Computed values

Task: estimate the MS-PBEl result for AlGa3Se2S2Te2 (P1, no. 1).
Answer: strong-absorption edge at α = 10 × 10⁴ cm⁻¹ 2.818 eV, reflectivity at 589 nm 23.62 %, index of refraction at 589 nm 2.891, Im(ñ) at 589 nm 0.001, index of refraction at 193 nm 1.980 and Im(ñ) at 193 nm 1.944

Q: What does r2SCAN meta-GGA give for wurtz-stannite Ag2HgGeS4?
A: The formation enthalpy is -0.30 eV/atom.

Q: What does HISS give for Pt7Ag4 (C2/m, no. 12)?
A: The density of states within about 0.4 eV of the Fermi energy is 0.516 states/eV per atom.

Q: What does HSE06 hybrid DFT give for the neutral point defect Ca_Ni in CaNi4Au8 (C2/m, no. 12) (calculated in a cell of 26 atoms)?
A: The density of states within about 0.4 eV of the Fermi energy is 0.367 states/eV per atom.

Q: What does r2SCAN meta-GGA give for the (11-20) RbLiRhF6 surface (P312, no. 149) (film 10.5 angstroms in thickness)?
A: The largest local spin magnetic moment μ_spin is 0.633 μB.

Q: What does vdW-DF2 give for the (10-10) C14 TiCr2 surface (film 12.5 angstroms in thickness)?
A: The WF is 4.28 eV.

Task: estimate the r2SCAN meta-GGA result for a neutral Ge-on-In antisite (site 1 of 3) in Ba2In4GeSn3 (P-4m2) (30-atom cell).
Answer: average outward movement of the atoms coordinating the defect site -0.101 Å and largest host-atom relaxation distance 0.105 Å

Q: What does HSEsol give for the (110) surface of Zr3ZnN (Cmcm) (6.4 Å film)?
A: The WF is 3.23 eV.